Computed values

| compound | space group | case | method | remark | result | experimental value |
|---|---|---|---|---|---|---|
| ordered In₀.₆₂₅Al₀.₃₇₅P | Cm, monoclinic | at the lattice parameters of In₅Al₃As₈ | r²SCAN | without LO-TO splitting | highest phonon wavenumber at q = 0 (without LO–TO splitting) 379 1/cm | - |
| ordered AlP₀.₄As₀.₄Sb₀.₂ | I4̄m2, tetragonal | - | r²SCAN | - | V/N 23.1 Å^3/atom | - |
| Heusler Co₂MnGa | - | - | r2SCAN+SOC | - | mean density of states in a window of roughly ±0.2 eV centred on EF 0.688 states/eV per atom; largest local magnetic moment (spin contribution) 3.039 μ_B; largest absolute orbital contribution to an atom's magnetic moment 0.013 μ_B | ordered moment 3 μB (L21, for Mn) |
| Mo₃TeS₂Se₃ | Cm, monoclinic | - | r2SCAN+rVV10 | - | V/N 20.7 Å^3/atom | - |